pristine β-Ga2O3(010), reaction Ga* + SiBr4(g) → [1 Si in Ga's place, with 1 Br adsorbed]* + GaBr3(g) at a top Ga atom (originally bonded to 3 O), 1.37 nm² supercell by r2SCAN+rVV10 (remark: not checked against measurements; the surface is metastable, as it has a lower form) → reaction energy of the conversion -3.78 eV
pristine α-Al2O3(0001), reaction Al* + NbF5(g) → [1 Nb in Al's place, with 2 F adsorbed]* + AlF3(g) at a top Al atom (originally bonded to 3 O), 1.37 nm² supercell by ωB97M-V//r2SCAN+rVV10 (remark: not checked against measurements) → reaction energy of the conversion -1.82 eV
bare m-HfO2(-111) surface, reaction Hf* + 2 Al(CH3)3(g) → [2 Al in Hf's place, with 2 CH3 adsorbed]* + Hf(CH3)4(g) at a top Hf atom (originally bonded to 6 O), 1.31 nm² supercell by ωB97M-V//r2SCAN+rVV10 (remark: not checked against measurements; a state may be metastable) → reaction energy of the conversion -0.36 eV
bare (10-10) face of hexagonal wurtzite ZnO, reaction Zn* + GeCl4(g) → [1 Ge in Zn's place, with 2 Cl adsorbed]* + ZnCl2(g) at a top Zn atom (originally bonded to 3 O), 1.34 nm² supercell by rev-vdW-DF2//r2SCAN+rVV10 (remark: not checked against measurements) → reaction energy of the conversion -1.62 eV
clean Y2O3(111) surface of the bixbyite phase, reaction Y* + BCl3(g) → [1 B in Y's place]* + YCl3(g) at a top Y atom (originally bonded to 5 O), 1.94 nm² supercell by ωB97M-V//r2SCAN+rVV10 (remark: not checked against measurements) → reaction energy of the conversion 0.87 eV